DFT results

According to r²SCAN, CsH2I (space group Pmmn) has an absorption edge at α = 10 μm⁻¹ of 5.175 eV, a 589 nm reflectivity of 7.244 %, a refractive index n (λ = 589 nm) of 1.736, a k at 589 nm of 0.000, a refractive index n (λ = 193 nm) of 1.824 and a k at 193 nm of 0.842. At the r²SCAN level, monoclinic Sn3Ba2O8 (space group C2/m, #12) shows an absorption edge at α = 10 μm⁻¹ of 4.492 eV, a 589 nm reflectivity of 10.16 %, a refractive index n (λ = 589 nm) of 1.936, a k at 589 nm of 0.000, a refractive index n (λ = 193 nm) of 2.306 and a k at 193 nm of 0.462. According to r²SCAN, cubic Sn2Ca6NF (space group Fm-3m, #225) has an absorption edge at α = 10 μm⁻¹ of 1.188 eV, a 589 nm reflectivity of 36.75 %, a refractive index n (λ = 589 nm) of 3.511, a k at 589 nm of 1.362, a refractive index n (λ = 193 nm) of 0.886 and a k at 193 nm of 1.691. At the DD-RSH-CAM level, rhombohedral Nb2Sr3O8 (space group R-3m, #166) shows an absorption edge at α = 10 μm⁻¹ of 7.943 eV, a 589 nm reflectivity of 8.432 %, a refractive index n (λ = 589 nm) of 1.818, a k at 589 nm of 0.000, a refractive index n (λ = 193 nm) of 2.108 and a k at 193 nm of 0.000. According to r²SCAN, zinc blende BN has an absorption edge at α = 10 μm⁻¹ of 9.539 eV, a 589 nm reflectivity of 12.32 %, a refractive index n (λ = 589 nm) of 2.082, a k at 589 nm of 0.000, a refractive index n (λ = 193 nm) of 2.308 and a k at 193 nm of 0.000. Experiment gives it a refractive index of 2.12 (cubic). According to OFR2, Bi3ScO6 (space group R-3) has an absorption edge at α = 10 μm⁻¹ of 3.032 eV, a 589 nm reflectivity of 21.93 %, a refractive index n (λ = 589 nm) of 2.762, a k at 589 nm of 0.000, a refractive index n (λ = 193 nm) of 2.054 and a k at 193 nm of 1.773. According to GGA-PBEsol, rutile SnO2 (space group P42/mnm, #136) has an absorption edge at α = 10 μm⁻¹ of 3.319 eV, a 589 nm reflectivity of 15.18 %, a refractive index n (λ = 589 nm) of 2.263, a k at 589 nm of 0.158 and a refractive index n (λ = 193 nm) of 2.379. Measurements on SnO2 (P42/mnm) find a refractive index of 2.04 (cassiterite, at 589 nm, mean over polarisations). According to mBJ, monoclinic V2HgZnO7 (space group C2, #5) has an absorption edge at α = 10 μm⁻¹ of 3.460 eV, a 589 nm reflectivity of 15.02 %, a refractive index n (λ = 589 nm) of 2.266, a k at 589 nm of 0.000, a refractive index n (λ = 193 nm) of 1.842 and a k at 193 nm of 1.408. According to B1WC, monoclinic HfS2Cl2 (space group C2/m, #12) has an absorption edge at α = 10 μm⁻¹ of 4.401 eV, a 589 nm reflectivity of 15.45 %, a refractive index n (λ = 589 nm) of 2.295, a k at 589 nm of 0.000, a refractive index n (λ = 193 nm) of 2.770 and a k at 193 nm of 1.303. According to GGA-PBEsol, triclinic Ga3AlSe2S2Te2 (space group P1, #1) has an absorption edge at α = 10 μm⁻¹ of 2.447 eV, a 589 nm reflectivity of 30.01 %, a refractive index n (λ = 589 nm) of 3.405, a k at 589 nm of 0.235, a refractive index n (λ = 193 nm) of 1.882 and a k at 193 nm of 2.104. According to GGA-PBEsol, monoclinic GaCuTeS (space group Cc, #9) has an absorption edge at α = 10 μm⁻¹ of 1.556 eV, a 589 nm reflectivity of 36.82 %, a refractive index n (λ = 589 nm) of 3.485, a k at 589 nm of 1.396, a refractive index n (λ = 193 nm) of 1.830 and a k at 193 nm of 2.227. At the HSE level, monoclinic V2ZnO6 (space group C2, #5) shows an absorption edge at α = 10 μm⁻¹ of 4.376 eV, a 589 nm reflectivity of 14.58 %, a refractive index n (λ = 589 nm) of 2.235, a k at 589 nm of 0.000, a refractive index n (λ = 193 nm) of 2.613 and a k at 193 nm of 1.405. According to HSE, monoclinic AlKSeS (space group C2, #5) has an absorption edge at α = 10 μm⁻¹ of 5.158 eV, a 589 nm reflectivity of 10.57 %, a refractive index n (λ = 589 nm) of 1.964, a k at 589 nm of 0.000, a refractive index n (λ = 193 nm) of 2.611 and a k at 193 nm of 1.062. At the r²SCAN level, triclinic TiLi2K2S4 (space group P1, #1) shows an absorption edge at α = 10 μm⁻¹ of 2.792 eV, a 589 nm reflectivity of 16.77 %, a refractive index n (λ = 589 nm) of 2.373, a k at 589 nm of 0.165, a refractive index n (λ = 193 nm) of 1.896 and a k at 193 nm of 1.117. At the HSE level, monoclinic ordered Hf0.75Zr0.25O2 (space group Pm, #6) shows an absorption edge at α = 10 μm⁻¹ of 6.183 eV, a 589 nm reflectivity of 15.05 %, a refractive index n (λ = 589 nm) of 2.268, a k at 589 nm of 0.000, a refractive index n (λ = 193 nm) of 3.051 and a k at 193 nm of 0.243. According to HSE, orthorhombic AuYBaTe3 (space group Cmcm, #63) has an absorption edge at α = 10 μm⁻¹ of 2.705 eV, a 589 nm reflectivity of 29.83 %, a refractive index n (λ = 589 nm) of 3.398, a k at 589 nm of 0.167, a refractive index n (λ = 193 nm) of 1.748 and a k at 193 nm of 1.849. At the HSE level, Bi2GeO5 (space group Cmc21) shows an absorption edge at α = 10 μm⁻¹ of 5.070 eV, a 589 nm reflectivity of 13.93 %, a refractive index n (λ = 589 nm) of 2.191, a k at 589 nm of 0.000, a refractive index n (λ = 193 nm) of 2.586 and a k at 193 nm of 1.451. According to HSE12s, Rb2Al2Se3S (space group P1) has an absorption edge at α = 10 μm⁻¹ of 4.819 eV, a 589 nm reflectivity of 11.52 %, a refractive index n (λ = 589 nm) of 2.028, a k at 589 nm of 0.000, a refractive index n (λ = 193 nm) of 2.674 and a k at 193 nm of 1.202. At the HSEsol level, YLuO3 (space group Pnma) shows an absorption edge at α = 10 μm⁻¹ of 6.823 eV, a 589 nm reflectivity of 11.78 %, a refractive index n (λ = 589 nm) of 2.045, a k at 589 nm of 0.000, a refractive index n (λ = 193 nm) of 2.675 and a k at 193 nm of 0.056. At the mBJ level, MgAlGaGeN4 (space group Ima2) shows an absorption edge at α = 10 μm⁻¹ of 4.650 eV, a 589 nm reflectivity of 13.34 %, a refractive index n (λ = 589 nm) of 2.151, a k at 589 nm of 0.022, a refractive index n (λ = 193 nm) of 2.632 and a k at 193 nm of 0.507. At the r²SCAN level, langasite-type Sr3Al3Si2NbO14 shows an absorption edge at α = 10 μm⁻¹ of 4.568 eV, a 589 nm reflectivity of 8.481 %, a refractive index n (λ = 589 nm) of 1.822, a k at 589 nm of 0.000, a refractive index n (λ = 193 nm) of 1.892 and a k at 193 nm of 0.411. According to HSE, Hg2Mg3Se3Te2 (space group Cm) has an absorption edge at α = 10 μm⁻¹ of 2.392 eV, a 589 nm reflectivity of 23.92 %, a refractive index n (λ = 589 nm) of 2.878, a k at 589 nm of 0.306, a refractive index n (λ = 193 nm) of 2.140 and a k at 193 nm of 1.780. At the TM level, cubic Ca4H7F (space group P-43m, #215) shows an absorption edge at α = 10 μm⁻¹ of 3.786 eV, a 589 nm reflectivity of 11.26 %, a refractive index n (λ = 589 nm) of 2.006, a k at 589 nm of 0.075, a refractive index n (λ = 193 nm) of 1.689 and a k at 193 nm of 0.771. At the GGA-PBEsol level, Lu4ZrTi3O14 (space group R-3m) shows an absorption edge at α = 10 μm⁻¹ of 3.159 eV, a 589 nm reflectivity of 18.71 %, a refractive index n (λ = 589 nm) of 2.524, a k at 589 nm of 0.000, a refractive index n (λ = 193 nm) of 2.838 and a k at 193 nm of 1.044. According to HSE12, monoclinic AuAgLa6O12 (space group C2/m, #12) has an absorption edge at α = 10 μm⁻¹ of 3.922 eV, a 589 nm reflectivity of 13.99 %, a refractive index n (λ = 589 nm) of 2.195, a k at 589 nm of 0.000, a refractive index n (λ = 193 nm) of 2.168 and a k at 193 nm of 0.344. At the HSE level, orthorhombic TiAgCu3Te4 (space group I222, #23) shows an absorption edge at α = 10 μm⁻¹ of 2.069 eV, a 589 nm reflectivity of 38.35 %, a refractive index n (λ = 589 nm) of 4.170, a k at 589 nm of 0.573, a refractive index n (λ = 193 nm) of 2.163 and a k at 193 nm of 2.089. At the GGA-PBEsol level, tetragonal TaInO4 (space group I41md, #109) shows an absorption edge at α = 10 μm⁻¹ of 3.960 eV, a 589 nm reflectivity of 17.48 %, a refractive index n (λ = 589 nm) of 2.437, a k at 589 nm of 0.000 and a refractive index n (λ = 193 nm) of 1.647. According to r²SCAN, a neutral vacant O site (next to 2 H) in monoclinic H2NiSeO5 (space group C2/c, #15) (36-atom cell) has an absorption edge at α = 10 μm⁻¹ of 4.372 eV, a 589 nm reflectivity of 9.958 %, a refractive index n (λ = 589 nm) of 1.922, a k at 589 nm of 0.001, a refractive index n (λ = 193 nm) of 1.830 and a k at 193 nm of 0.530. According to r²SCAN, BaSrAgSb (space group F-43m) has an absorption edge at α = 10 μm⁻¹ of 0.715 eV, a 589 nm reflectivity of 34.85 %, a refractive index n (λ = 589 nm) of 2.743, a k at 589 nm of 1.682, a refractive index n (λ = 193 nm) of 0.966 and a k at 193 nm of 1.376. At the GGA-PBEsol level, monoclinic GaInS3 (space group Cc, #9) shows an absorption edge at α = 10 μm⁻¹ of 2.907 eV, a 589 nm reflectivity of 24.04 %, a refractive index n (λ = 589 nm) of 2.917, a k at 589 nm of 0.129, a refractive index n (λ = 193 nm) of 2.267 and a k at 193 nm of 1.936. At the r²SCAN level, monoclinic Si8P7N (space group Cm, #8) shows an absorption edge at α = 10 μm⁻¹ of 1.811 eV, a 589 nm reflectivity of 36.98 %, a refractive index n (λ = 589 nm) of 3.927, a k at 589 nm of 0.805, a refractive index n (λ = 193 nm) of 1.754 and a k at 193 nm of 2.694. At the mTASK level, orthorhombic CdZn2S2Se (space group Cmc21, #36) shows an absorption edge at α = 10 μm⁻¹ of 4.699 eV, a 589 nm reflectivity of 14.40 %, a refractive index n (λ = 589 nm) of 2.223, a k at 589 nm of 0.000, a refractive index n (λ = 193 nm) of 2.728 and a k at 193 nm of 1.322.